First-principles data

Compound & Symmetry & Method & Result \\
\hline
Ni2ScGeO6 & P1 & r2SCAN+U & VB1–VB2 splitting in the spin channel of the VBM 0.22 eV \\
K2Y2NpO6 & C2/m & DFT (r2SCAN) & VB1–VB2 splitting in the spin channel of the VBM 0.07 eV \\
monoclinic MgNiF$_{5}$ & C2/c, no. 15 & r2SCAN+U & VB1–VB2 splitting in the spin channel of the VBM 0.33 eV \\
tetragonal Rb$_{2}$CuHgCl$_{6}$ & I4/mmm, no. 139 & r2SCAN+rVV10 & VB1–VB2 splitting in the spin channel of the VBM 0.53 eV \\
monoclinic NaCrF$_{4}$ & P2$_{1}$/c, no. 14 & r2SCAN+U & VB1–VB2 splitting in the spin channel of the VBM 0.01 eV \\
Cs2NbNiS4 & Fddd & r2SCAN+rVV10 & VB1–VB2 splitting in the spin channel of the VBM 0.00 eV \\
GdRuO$_{3}$ perovskite & - & DFT (r2SCAN) & VB1–VB2 splitting in the spin channel of the VBM 0.00 eV \\
KCrAlH6 & P-6m2 & DFT (r2SCAN) & VB1–VB2 splitting in the spin channel of the VBM 1.04 eV \\
tetragonal Cs$_{2}$ReBrCl$_{5}$ & I4mm, no. 107 & r2SCAN+rVV10 & VB1–VB2 splitting in the spin channel of the VBM 0.00 eV \\
tetragonal MnGa$_{2}$Se$_{4}$ & P$\bar{4}$2m, no. 111 & r2SCAN+rVV10 & VB1–VB2 splitting in the spin channel of the VBM 0.00 eV \\
rhombohedral La$_{3}$MoO$_{6}$ & R$\bar{3}$, no. 148 & r2SCAN+U & VB1–VB2 splitting in the spin channel of the VBM 0.03 eV \\
triclinic C$_{14}$H$_{12}$CoN$_{2}$O$_{10}$ & P$\bar{1}$, no. 2 & r2SCAN+rVV10 & VB1–VB2 splitting in the spin channel of the VBM 0.16 eV; magnitude of the VBM offset between spin channels 0.36 eV \\
Li2VF6 & P42/mnm & r2SCAN+U & VB1–VB2 splitting in the spin channel of the VBM 0.00 eV; magnitude of the VBM offset between spin channels 2.32 eV \\
tetragonal CaMnO$_{3}$ & I4/mcm, no. 140 & r2SCAN+U & VB1–VB2 splitting in the spin channel of the VBM 0.00 eV \\
KBa2NpS5 & Immm & r2SCAN+rVV10 & VB1–VB2 splitting in the spin channel of the VBM 0.26 eV \\
monoclinic Cs$_{3}$Pb$_{2}$CuF$_{9}$ & C2/m, no. 12 & DFT (r2SCAN) & VB1–VB2 splitting in the spin channel of the VBM 0.53 eV \\
monoclinic Rb$_{2}$Y$_{2}$PaTe$_{6}$ & C2/m, no. 12 & r2SCAN+rVV10 & VB1–VB2 splitting in the spin channel of the VBM 1.00 eV; magnitude of the VBM offset between spin channels 0.88 eV \\
monoclinic SrTi$_{3}$(BO$_{3}$)$_{4}$ & C2, no. 5 & r2SCAN+U & VB1–VB2 splitting in the spin channel of the VBM 0.00 eV \\
Na3Sc3USe8 & R-3m & r2SCAN+rVV10 & VB1–VB2 splitting in the spin channel of the VBM 0.00 eV \\
FeGeOSe & Pca21 & DFT (r2SCAN) & VB1–VB2 splitting in the spin channel of the VBM 0.00 eV \\
HgScPuO6 & P-31c & DFT (r2SCAN) & VB1–VB2 splitting in the spin channel of the VBM 0.07 eV \\
trigonal SrMnSeO$_{6}$ & P312, no. 149 & r2SCAN+U & VB1–VB2 splitting in the spin channel of the VBM 0.10 eV \\
cubic Rb$_{2}$ZnMnCl$_{6}$ & Fm$\bar{3}$m, no. 225 & r2SCAN+U+rVV10 & VB1–VB2 splitting in the spin channel of the VBM 0.54 eV \\
monoclinic BaMn$_{2}$O$_{4}$ & P2$_{1}$/m, no. 11 & r2SCAN+U & VB1–VB2 splitting in the spin channel of the VBM 0.28 eV \\
clinopyroxene LiGe$_{2}$VO$_{6}$ & - & r2SCAN+U & VB1–VB2 splitting in the spin channel of the VBM 0.00 eV \\
monoclinic Tl$_{2}$PuGeSe$_{4}$ & P2/m, no. 10 & r2SCAN+rVV10 & VB1–VB2 splitting in the spin channel of the VBM 0.37 eV \\
triclinic MnInF$_{4}$ & P$\bar{1}$, no. 2 & r2SCAN+U & VB1–VB2 splitting in the spin channel of the VBM 0.22 eV \\
Mg2VI6 & P-31m & r2SCAN+U+rVV10 & VB1–VB2 splitting in the spin channel of the VBM 0.01 eV \\
trigonal CoTiWO$_{6}$ & P$\bar{3}$1c, no. 163 & r2SCAN+U & VB1–VB2 splitting in the spin channel of the VBM 0.10 eV \\
monoclinic Sr$_{2}$CuRuO$_{6}$ & Cm, no. 8 & DFT (r2SCAN) & VB1–VB2 splitting in the spin channel of the VBM 0.05 eV \\
rhombohedral Ba$_{2}$NiTe$_{3}$O$_{12}$ & R$\bar{3}$m, no. 166 & r2SCAN+U & VB1–VB2 splitting in the spin channel of the VBM 0.02 eV \\
BaScIrO6 & P312 & DFT (r2SCAN) & VB1–VB2 splitting in the spin channel of the VBM 0.01 eV \\